Computed values

Compound & System & Method & Si 3p share of the orbital emptied by vertical ionization [%] & Si 3s share of the orbital emptied by vertical ionization [%] & H 1s share of the orbital emptied by vertical ionization [%] & Root-mean-square radius of the orbital emptied by vertical ionization [Å] \\
\hline
gaseous SiH2(PH3) & name: dihydrido(phosphine)silicon & ωB97M-V//ωB97X-D3(BJ) & 59 & 24 & 12 & 1.7 \\